{"formula": "(010)-oriented PbSiGe2 surface", "sg": "Cm", "case": "6.3 Å film", "xc": "LDA", "remark": "doubtful: it includes the strain energy of another functional's geometry", "surface energy γ [J m-2]": 0.76}
{"formula": "(001)-oriented AlScO3 surface", "sg": "C2/m", "case": "12.8 Å film", "xc": "LDA", "remark": "doubtful: it includes the strain energy of another functional's geometry", "surface energy γ [J m-2]": 1.18}
{"formula": "SnPb4S4Te", "sg": "Cm", "case": "neutral O(i) center, 30-atom cell, from the pure elements", "xc": "MACE-MPA-0 (machine-learned potential)", "defect formation energy [eV]": -1.20}
{"formula": "Ge5SiN8", "sg": "R-3m", "case": "Bi(Ge) center (4-fold site), 1 in 10", "xc": "PBEsol", "remark": "doubtful", "total magnetic moment per cell [μB]": 0.334, "maximum spin magnetic moment on a single atom [μB]": 0.052}